Simulation summary

crystal; case; functional; remark; result
a-In-Ga-Zn-O (In:Ga:Zn = 1:3:2) containing an H_i defect; 168-atom supercell, sample 3; HSE06 + transition-state theory with r2SCAN prefactors; "a learned potential made the glass; the activation energy is too high, to judge by measurements"; "Arrhenius activation energy of the defect diffusivity (q = +1, 100–400 °C) 1.53 eV; log10 of the diffusion pre-exponential factor D0 in cm²/s, charge state +1, 100 to 400 °C -2.3"
hydrogen interstitial defect in a-In-Ge-O, In/Ge = 5/1; 155-atom supercell, sample 2; HSE06 (relaxed in HSE06) + transition-state theory with r2SCAN prefactors; "a learned potential made the glass; the activation energy is too high, to judge by measurements on In-Ga-Zn oxides; corrected for the glass's own relaxation"; "Arrhenius activation energy of the defect diffusivity (q = +1, 100–400 °C) 1.32 eV; log10 of the diffusion pre-exponential factor D0 in cm²/s, charge state +1, 100 to 400 °C -1.9"
interstitial H in amorphous In2O3 (in cells of 150 atoms); 150-atom supercell, sample 1; HISS + transition-state theory with r2SCAN prefactors; "a learned potential made the glass; the activation energy is too high, to judge by measurements on In-Ga-Zn oxides"; "Arrhenius activation energy of the defect diffusivity (q = +1, 100–400 °C) 1.27 eV; log10 of the diffusion pre-exponential factor D0 in cm²/s, charge state +1, 100 to 400 °C -1.0"
hydrogen interstitial defect in a-Sn-Zn-O, Sn/Zn = 1/2; 154-atom supercell, sample 3; HISS + transition-state theory with r2SCAN prefactors; "a learned potential made the glass; the activation energy is too high, to judge by measurements on In-Ga-Zn oxides"; "Arrhenius activation energy of the defect diffusivity (q = +1, 100–400 °C) 1.38 eV; log10 of the diffusion pre-exponential factor D0 in cm²/s, charge state +1, 100 to 400 °C -1.2"
interstitial H in amorphous In-Ti oxide (In:Ti = 5:1); 155-atom sample no. 5; HSE06 + transition-state theory with r2SCAN prefactors; "a learned potential made the glass; the activation energy is too high, to judge by measurements on In-Ga-Zn oxides"; "Arrhenius activation energy of the defect diffusivity (q = +1, 100–400 °C) 1.28 eV; log10 of the diffusion pre-exponential factor D0 in cm²/s, charge state +1, 100 to 400 °C -0.8"
hydrogen interstitial defect in a-Ga-Zn-O, Ga/Zn = 1/2; 156-atom supercell, sample 6; HSE06 (relaxed in HSE06) + transition-state theory with r2SCAN prefactors; "a learned potential made the glass; the activation energy is too high, to judge by measurements"; "Arrhenius activation energy of the defect diffusivity (q = +1, 100–400 °C) 1.03 eV; log10 of the diffusion pre-exponential factor D0 in cm²/s, charge state +1, 100 to 400 °C -1.4"
an O vacancy in amorphous In-Ga-Zn oxide (In:Ga:Zn = 3:1:1); 168-atom sample no. 7; HSE06 + transition-state theory with r2SCAN prefactors; "a learned potential made the glass; not checked against measurements; the highest saddle's energy is only estimated; corrected for the glass's own relaxation"; "Arrhenius activation energy of the defect diffusivity (q = +2, 100–400 °C) 1.16 eV; log10 of the diffusion pre-exponential factor D0 in cm²/s, charge state +2, 100 to 400 °C -0.5"
an O vacancy in amorphous In-Ga-Zn oxide (In:Ga:Zn = 1:1:4); 156-atom sample no. 4; HISS + transition-state theory with r2SCAN prefactors; "a learned potential made the glass; not checked against measurements; corrected for the glass's own relaxation"; "Arrhenius activation energy of the defect diffusivity (q = +2, 100–400 °C) 1.52 eV; log10 of the diffusion pre-exponential factor D0 in cm²/s, charge state +2, 100 to 400 °C -1.2"
a-In-W-Zn-O (In:W:Zn = 3:1:2) containing an H_i defect; 155-atom supercell, sample 5; HISS + transition-state theory with r2SCAN prefactors; "a learned potential made the glass; the activation energy is too high, to judge by measurements on In-Ga-Zn oxides"; "Arrhenius activation energy of the defect diffusivity (q = +1, 100–400 °C) 1.19 eV; log10 of the diffusion pre-exponential factor D0 in cm²/s, charge state +1, 100 to 400 °C -2.0"
an O vacancy in amorphous In-Ga oxide (In:Ga = 1:2); 180-atom sample no. 4; HISS + transition-state theory with r2SCAN prefactors; "a learned potential made the glass; not checked against measurements; corrected for the glass's own relaxation"; "Arrhenius activation energy of the defect diffusivity (q = +2, 100–400 °C) 1.69 eV; log10 of the diffusion pre-exponential factor D0 in cm²/s, charge state +2, 100 to 400 °C -1.3"
a-In-Hf-Zn-O (In:Hf:Zn = 3:1:2) containing an H_i defect; mean of the samples; HSE06 (relaxed in HSE06) + transition-state theory with r2SCAN prefactors; "a learned potential made the glass; the activation energy is too high, to judge by measurements on In-Ga-Zn oxides"; Arrhenius activation energy of the defect diffusivity (q = +1, 100–400 °C) 1.26 eV
a-In-Sn-Zn-O (In:Sn:Zn = 3:1:2) containing an H_i defect; 145-atom supercell, sample 3; r2SCAN + transition-state theory; "a learned potential made the glass; the activation energy is too high, to judge by measurements on In-Ga-Zn oxides"; "Arrhenius activation energy of the defect diffusivity (q = +1, 100–400 °C) 1.09 eV; log10 of the diffusion pre-exponential factor D0 in cm²/s, charge state +1, 100 to 400 °C -1.5"